Calculated properties

the aqueous equilibrium [WO2(OH)2(H2O)2] + C7H6O3 ⇌ [WO(C7H4O3)(OH)2(H2O)] + 2 H2O, ligand, in any protonation state: salicylate by ωB97M-V/C-PCM//B3LYP-D4 with no outer waters (remark: not checked against measurements, and ωB97M-V/SMD's mean absolute error on binding constants is 9.3 log units) => logarithmic equilibrium constant log K at 25 °C 0.7
the aqueous equilibrium [WO4]²⁻ + C3H6O3 ⇌ [WO3(C3H4O3)]²⁻ + H2O, ligand, in any protonation state: L-lactate by r2SCAN-D4/SMD//B3LYP-D4 with 12 explicit outer waters (remark: not checked against measurements, and ωB97M-V/SMD's mean absolute error on binding constants is 2.5 log units) => logarithmic equilibrium constant log K at 25 °C 3.7
ligand substitution in aqueous medium ([Mo(OH)4(H2O)2] + C4H6O6 ⇄ [Mo(C4H3O6)(OH)(H2O)2] + 3 H2O), ligand, in any protonation state: L-tartrate by ωB97M-V/SMD//B3LYP-D4 with 12 explicit outer waters (remark: not checked against measurements, and ωB97M-V/SMD's mean absolute error on binding constants is 2.5 log units) => logarithmic equilibrium constant log K at 25 °C 8.7, standard Gibbs free energy change for the reaction at 25 °C -49.4 kJ mol⁻¹
the aqueous equilibrium [Pt(OH)4(H2O)2] + C2H7NO ⇌ [Pt(C2H6NO)(OH)3(H2O)] + 2 H2O, ligand, in any protonation state: ethanolamine by DLPNO-CCSD(T)/CBS//B3LYP-D4 plus ωB97M-V/SMD solvation with no outer waters (remark: not checked against measurements, and ωB97M-V/SMD's mean absolute error on binding constants is 9.3 log units) => logarithmic equilibrium constant log K at 25 °C 18.2
ligand substitution in aqueous medium ([TaO(OH)3(H2O)2] + C6H15NO3 ⇄ [Ta(C6H12NO3)(OH)2] + 4 H2O), ligand, in any protonation state: triethanolamine by PBE0-D3(BJ)/SMD//B3LYP-D4 with 12 explicit outer waters (remark: not checked against measurements, and ωB97M-V/SMD's mean absolute error on binding constants is 2.5 log units) => logarithmic equilibrium constant log K at 25 °C 11.0
ligand substitution in aqueous medium ([Zr(OH)4(H2O)2] + C6H5NO2 ⇄ [Zr(C6H4NO2)(OH)3(H2O)] + 2 H2O), ligand, in any protonation state: picolinate by PBE0-D3(BJ)/SMD//B3LYP-D4 with no outer waters (remark: not checked against measurements, and ωB97M-V/SMD's mean absolute error on binding constants is 9.3 log units) => logarithmic equilibrium constant log K at 25 °C 9.6
the aqueous equilibrium [Zr(OH)4(H2O)2] + C6H6O3 ⇌ [Zr(C6H5O3)(OH)3(H2O)] + 2 H2O, ligand, in any protonation state: maltolate by PBE0-D3(BJ)/SMD//B3LYP-D4 with no outer waters (remark: not checked against measurements, and ωB97M-V/SMD's mean absolute error on binding constants is 9.3 log units) => logarithmic equilibrium constant log K at 25 °C 9.2
the aqueous equilibrium [Pt(OH)4(H2O)2] + NH3 ⇌ [Pt(NH3)(OH)4(H2O)] + H2O by PBE0-D3(BJ)/SMD//B3LYP-D4 with no outer waters (remark: not checked against measurements, and ωB97M-V/SMD's mean absolute error on binding constants is 9.3 log units) => logarithmic equilibrium constant log K at 25 °C 13.9
the aqueous equilibrium [Ru(OH)4(H2O)2] + C4H6O6 ⇌ [Ru(C4H3O6)(OH)(H2O)2] + 3 H2O, ligand, in any protonation state: L-tartrate by PBE0-D3(BJ)/SMD//B3LYP-D4 with no outer waters (remark: not checked against measurements, and ωB97M-V/SMD's mean absolute error on binding constants is 9.3 log units) => logarithmic equilibrium constant log K at 25 °C 13.9
the aqueous equilibrium [Hf(C5H7O2)(OH)(H2O)4]²⁺ + C5H8O2 ⇌ [Hf(C5H7O2)2(H2O)4]²⁺ + H2O, ligand, in any protonation state: acetylacetonate by PBE0-D3(BJ)/SMD//B3LYP-D4 with 12 explicit outer waters (remark: not checked against measurements, and ωB97M-V/SMD's mean absolute error on binding constants is 2.5 log units) => logarithmic equilibrium constant log K at 25 °C 2.8
aqueous-phase ligand substitution step [TiO(C2H4O2)(H2O)4]²⁺ + C2H4O2 ⇄ [TiO(C2H4O2)2(H2O)3]²⁺ + H2O, ligand, in any protonation state: acetate by DLPNO-CCSD(T)/CBS//B3LYP-D4 plus ωB97M-V/SMD solvation with no outer waters (remark: not checked against measurements, and ωB97M-V/SMD's mean absolute error on binding constants is 9.3 log units) => logarithmic equilibrium constant log K at 25 °C -4.3
ligand substitution in aqueous medium ([Hf(OH)4(H2O)2] + C3H7NO3 ⇄ [Hf(C3H6NO3)(OH)3(H2O)] + 2 H2O), ligand, in any protonation state: L-serinate by ωB97M-V/SMD//B3LYP-D4 with no outer waters (remark: not checked against measurements, and ωB97M-V/SMD's mean absolute error on binding constants is 9.3 log units) => logarithmic equilibrium constant log K at 25 °C 3.8, standard Gibbs free energy change for the reaction at 25 °C -21.8 kJ mol⁻¹
reaction [Hf(OH)2(H2O)6]²⁺ + C2H4O3 ⇌ [Hf(C2H2O3)(H2O)6]²⁺ + 2 H2O in aqueous solution, ligand, in any protonation state: glycolate by ωB97M-V/C-PCM//B3LYP-D4 with no outer waters (remark: not checked against measurements, and ωB97M-V/SMD's mean absolute error on binding constants is 9.3 log units) => logarithmic equilibrium constant log K at 25 °C 4.5
reaction of [Ge(OH)6]²⁻ with C2H5NO2 in water to give [Ge(C2H3NO2)(OH)4]²⁻ plus 2 H2O, ligand, in any protonation state: acetohydroxamate by ωB97M-V/SMD//B3LYP-D4 with 12 explicit outer waters plus a DLPNO-CCSD(T) correction found without them (remark: not checked against measurements, and ωB97M-V/SMD's mean absolute error on binding constants is 2.5 log units) => logarithmic equilibrium constant log K at 25 °C 10.3